DFT results

In5P3As2 (I-4m2), Si substituting for In (site 2 of 3), 20% Si by PBE0 (remark: doubtful: the step to a band edge, which was taken from another method's bands, may not hold here) => calculated E_gap (HOMO-LUMO) 0.000 eV
trigonal Ge₇Si₅ (P3m1, No. 156) by DFT-PBEsol => calculated E_gap (HOMO-LUMO) 0.173 eV
wurtzite GaAs (P6₃mc, No. 186), Pb_Ga defect, site fraction 1/24 by DFT (LDA) => calculated E_gap (HOMO-LUMO) 0.000 eV
orthorhombic VHfO₄ (Pmn2₁, No. 31), neutral antisite vanadium on the hafnium sublattice, 24-atom host supercell by DFT-HSE06 => calculated E_gap (HOMO-LUMO) 1.302 eV, total spin moment per cell 5 Bohr magnetons, maximum site-projected spin moment 1.684 Bohr magnetons
hexagonal Ba₂H₃NO₆ (P6̄2m, No. 189), Na_Ba defect, site fraction 1/4 by DFT-HSE06 => calculated E_gap (HOMO-LUMO) 0.000 eV, total spin moment per cell 1 Bohr magnetons, maximum site-projected spin moment 0.180 Bohr magnetons
monoclinic GeSi₂ (C2/m, No. 12), neutral V_Ge defect, biaxially strained by -3% in the (001) plane ({311} in cubic notation), cell of 36 atoms by GFN1-xTB (tight binding) => calculated E_gap (HOMO-LUMO) 0.000 eV
Ge3Si5 (P3m1), B substituting for Si (site 3 of 5), 1 in 20 by GFN1-xTB (tight binding) => calculated E_gap (HOMO-LUMO) 0.000 eV
trigonal Ge₂InSbSe₅ (P3m1, No. 156), Si_Sb defect, site fraction 1/4 by rev-vdW-DF2 => calculated E_gap (HOMO-LUMO) 0.000 eV
monoclinic Ga₅As₄Sb (Cm, No. 8), Se_As defect (site 2 of 4), site fraction 1/12 by revPBE+D3(BJ) => calculated E_gap (HOMO-LUMO) 0.000 eV
orthorhombic Sb₂Se₃ (Pnma, No. 62), Ti_Sb defect (6-fold site), 12.5% Ti doping by B3LYP => calculated E_gap (HOMO-LUMO) 0.802 eV, total spin moment per cell 1 Bohr magnetons, maximum site-projected spin moment 0.911 Bohr magnetons
trigonal BAlAs₂ (P3m1, No. 156), Ge_Al defect, site fraction 1/9 by DFT-PBEsol => calculated E_gap (HOMO-LUMO) 0.000 eV
tetragonal PbS₂ (I4/mcm, No. 140) by rSCAN => calculated E_gap (HOMO-LUMO) 0.127 eV
PtPdSe4 (P21/c), P substituting for Se (site 2 of 2), 1 in 16 by rev-vdW-DF2 => calculated E_gap (HOMO-LUMO) 0.000 eV
monoclinic Cd₄SSeTe₂ (Pm, No. 6), Cl_S defect, site fraction 1/4 by rev-vdW-DF2 => calculated E_gap (HOMO-LUMO) 0.000 eV
trigonal SnMgN₂ (P3m1, No. 156), O_N defect (next to 1 Mg and 3 Sn), 25% O doping by DFT-PBEsol => calculated E_gap (HOMO-LUMO) 0.000 eV
orthorhombic SiC (Cmc2₁, No. 36), In_Si defect (site 2 of 2), biaxial ε∥ = +2% on (112̄0), 25% In by WC => calculated E_gap (HOMO-LUMO) 0.000 eV
InSb, Sn_Sb defect, site fraction 1/16 by DFT-PBEsol => calculated E_gap (HOMO-LUMO) 0.000 eV
SiGe (P3m1), B substituting for Si (site 5 of 6), 16.7% B by GFN1-xTB (tight binding) => calculated E_gap (HOMO-LUMO) 0.000 eV
Ge5Si3 (R3m), Mn substituting for Si (site 1 of 3), 1 in 12 by DFT-PBEsol (remark: doubtful: the moment doesn't fit the electron count, so bands are partly filled on this k-mesh) => calculated E_gap (HOMO-LUMO) 0.000 eV
triclinic Sb₄Te₅Se (P1, No. 1), As_Te defect (site 2 of 5), site fraction 1/20 by DFT-PBEsol => calculated E_gap (HOMO-LUMO) 0.000 eV
trigonal ZrHf₄Se₁₀ (P3̄m1, No. 164), Sb_Se defect (site 3 of 5), 10% Sb doping by r²SCAN+D3(BJ) => calculated E_gap (HOMO-LUMO) 0.000 eV
lonsdaleite Ge, neutral Fᵢ defect, 48-atom host supercell by DFT-PBE => calculated E_gap (HOMO-LUMO) 0.000 eV
orthorhombic NbTaP₂ (Imm2, No. 44), neutral V_P defect (next to 2 Nb and 4 Ta), 36-atom host supercell by DFT-PBE => calculated E_gap (HOMO-LUMO) 0.000 eV
RbSn2AsBr2 (P-6m2) by DFT-PBEsol => calculated E_gap (HOMO-LUMO) 0.039 eV
orthorhombic SnPbSSe (Pmm2, No. 25), P_S defect, 12.5% P doping by DFT-PBEsol => calculated E_gap (HOMO-LUMO) 0.000 eV
orthorhombic AlGaIn₂Sb₄ (Pmm2, No. 25), Sn_Sb defect (next to 2 Al and 2 In), site fraction 1/16 by DFT-PBEsol => calculated E_gap (HOMO-LUMO) 0.000 eV
tetragonal GeSi₅ (I4̄m2, No. 119), As_Si defect (site 1 of 3), site fraction 1/25 by DFT (LDA) => calculated E_gap (HOMO-LUMO) 0.000 eV
rhombohedral InGaAsSb (R3m, No. 160), neutral Gaᵢ defect, 28-atom host supercell by DFT-PBEsol => calculated E_gap (HOMO-LUMO) 0.000 eV
3R graphite (C) by DFT-PBE (remark: doubtful: the k-points may have missed a band edge, or a crossing of bands) => calculated E_gap (HOMO-LUMO) 0.114 eV
orthorhombic InS (Pnnm, No. 58), Pb_In defect, 25% Pb doping by DFT-r2SCAN => calculated E_gap (HOMO-LUMO) 0.000 eV
monoclinic GaInAs₂ (Pm, No. 6), neutral V_Ga defect (site 4 of 4), 32-atom host supercell by DFT-PBE => calculated E_gap (HOMO-LUMO) 0.000 eV
Ga5AlP6 (P3m1), neutral P-on-Ga antisite (site 2 of 5), 36-atom cell by PBE0@PBE => calculated E_gap (HOMO-LUMO) 1.136 eV